We ran r2SCAN+U+rVV10 on CaLaMnO4 (space group Aem2) and found that its density ρ is 5.49 g/cm3, its formation energy with respect to competing phases is 60 meV/atom and its density of states at the Fermi level is 0.14 per eV per atom. We ran r2SCAN on ErAu (space group Pm-3m) and found that its density ρ is 13.66 g/cm3, its formation energy with respect to competing phases is 31 meV/atom and its density of states at the Fermi level is 0.45 per eV per atom. When VMo2B6 (space group R-3m) is calculated with r2SCAN, the density ρ is 6.56 g/cm3, the formation energy with respect to competing phases is 1 meV/atom, the cohesive energy of the solid is 6.45 eV/atom and the density of states at the Fermi level is 0.31 per eV per atom. When dichlorine tetroxide (space group P21) is calculated with rev-vdW-DF2, the density ρ is 2.13 g/cm3. We ran PBE on GdIr2B2 (space group Fddd) and found that its density ρ is 12.57 g/cm3, its formation energy with respect to competing phases is -62 meV/atom, its cohesive energy of the solid is 6.91 eV/atom and its density of states at the Fermi level is 0.50 per eV per atom. We ran r2SCAN+rVV10 on K2Mg2W2O9 (space group P321) and found that its density ρ is 5.31 g/cm3, its formation energy with respect to competing phases is 23 meV/atom and its cohesive energy of the solid is 5.77 eV/atom. When Li3TaS4 (space group P2/c) is calculated with r2SCAN, the density ρ is 4.00 g/cm3, the formation energy with respect to competing phases is -60 meV/atom and the cohesive energy of the solid is 4.45 eV/atom. When Ag5BiSe4 (space group P2/m) is calculated with r2SCAN+D4, the density ρ is 7.88 g/cm3 and the formation energy with respect to competing phases is 47 meV/atom. We ran PBE on Sc3V2Ga4 (space group P63/mcm) and found that its density ρ is 5.41 g/cm3, its cohesive energy of the solid is 4.12 eV/atom and its density of states at the Fermi level is 0.54 per eV per atom. When LuAg2Zn (space group Fm-3m) is calculated with r2SCAN, the density ρ is 10.16 g/cm3, the cohesive energy of the solid is 3.09 eV/atom and the density of states at the Fermi level is 0.51 per eV per atom. We ran r2SCAN on Ra2BaAg3P3 (space group P-62m) and found that its density ρ is 6.80 g/cm3, its formation energy with respect to competing phases is 17 meV/atom and its cohesive energy of the solid is 3.43 eV/atom. We ran r2SCAN on RbMn3O6 (space group Cm) and found that its density ρ is 3.95 g/cm3, its formation energy with respect to competing phases is -3 meV/atom and its cohesive energy of the solid is 4.82 eV/atom. We ran PBE on BaAsCl (space group Pnma) and found that its density ρ is 4.70 g/cm3, its formation energy with respect to competing phases is 28 meV/atom, its cohesive energy of the solid is 3.79 eV/atom and its density of states at the Fermi level is 0.04 per eV per atom. We ran r2SCAN on KMgNiF7 (space group C2/m) and found that its density ρ is 3.26 g/cm3, its formation energy with respect to competing phases is 40 meV/atom and its cohesive energy of the solid is 4.00 eV/atom. When Li3BeF5 (space group P-31m) is calculated with r2SCAN, the density ρ is 2.24 g/cm3, the formation energy with respect to competing phases is 59 meV/atom and the cohesive energy of the solid is 4.67 eV/atom. We ran r2SCAN+rVV10 on SrMnBeAs2 (space group P4/nmm) and found that its density ρ is 5.04 g/cm3, its formation energy with respect to competing phases is 20 meV/atom and its cohesive energy of the solid is 3.90 eV/atom. When KPbBiF6 (space group P-6) is calculated with PBE, the density ρ is 6.67 g/cm3, the formation energy with respect to competing phases is 14 meV/atom and the cohesive energy of the solid is 3.98 eV/atom. We ran r2SCAN+rVV10 on ZnSn2Cl6 (space group R3) and found that its density ρ is 3.63 g/cm3, its formation energy with respect to competing phases is 33 meV/atom and its cohesive energy of the solid is 3.09 eV/atom. We ran PBE on YbH2 (space group Pnma) and found that its density ρ is 8.69 g/cm3, its formation energy with respect to competing phases is -10 meV/atom and its cohesive energy of the solid is 2.65 eV/atom. In experiments on it, the density is 8.09 g/cm³ (orthorhombic). When MnZrF6 (space group P63/mmc) is calculated with r2SCAN+U, the density ρ is 3.08 g/cm3 and the formation energy with respect to competing phases is 30 meV/atom. Experiment gives MnZrF6 (phase not stated) a density of 3.2 g/cm³ (directly measured density). When K2MnO3 (space group C2/c) is calculated with r2SCAN+U, the density ρ is 3.42 g/cm3. Experiment gives K2MnO3 (phase not stated) a density of 3.071 g/cm³ (298 K). We ran PBE on LiRhF6 (space group R-3) and found that its density ρ is 3.40 g/cm3, its formation energy with respect to competing phases is -28 meV/atom, its cohesive energy of the solid is 3.62 eV/atom and its density of states at the Fermi level is 1.05 per eV per atom. We ran r2SCAN on WMnP (space group Pnma) and found that its density ρ is 10.55 g/cm3, its cohesive energy of the solid is 5.17 eV/atom and its density of states at the Fermi level is 0.373 per eV per atom. When nickel diphosphide (space group P-1) is calculated with r2SCAN, the density ρ is 4.64 g/cm3, the formation energy with respect to competing phases is 120 meV/atom, the cohesive energy of the solid is 4.12 eV/atom and the density of states at the Fermi level is 0.21 per eV per atom. Measurements on NiP2 (C2/c) find a density of 4.62 g/cm³. When RbNaFeO(PO4) (space group P21/m) is calculated with r2SCAN, the density ρ is 3.10 g/cm3, the formation energy with respect to competing phases is 10 meV/atom and the cohesive energy of the solid is 4.88 eV/atom. When Rb2CuInCl6 (space group Cmc21) (no spin) is calculated with r2SCAN+rVV10, the density ρ is 3.64 g/cm3 and the cohesive energy of the solid is 3.29 eV/atom. We ran vdW-DF-cx on AgNbCl6 (space group P312) and found that its density ρ is 3.59 g/cm3. When LuCoGeH (space group P4/nmm) is calculated with r2SCAN, the density ρ is 9.82 g/cm3, the formation energy with respect to competing phases is -31 meV/atom, the cohesive energy of the solid is 4.44 eV/atom and the density of states at the Fermi level is 0.32 per eV per atom. When Ba2ZnSb2 (space group Ibam) is calculated with r2SCAN+rVV10, the density ρ is 5.46 g/cm3, the formation energy with respect to competing phases is -58 meV/atom and the cohesive energy of the solid is 3.42 eV/atom. We ran r2SCAN+rVV10 on NbSiAs (space group P4/nmm) and found that its density ρ is 6.74 g/cm3, its formation energy with respect to competing phases is -74 meV/atom, its cohesive energy of the solid is 5.56 eV/atom and its density of states at the Fermi level is 0.18 per eV per atom. When LuZr2Co (space group Cmcm) is calculated with PBEsol, the density ρ is 8.60 g/cm3 and the density of states at the Fermi level is 1.07 per eV per atom. When Na3Nb3O6(BO3)2 (space group Cc) is calculated with r2SCAN, the density ρ is 3.94 g/cm3, the formation energy with respect to competing phases is 19 meV/atom and the cohesive energy of the solid is 6.14 eV/atom.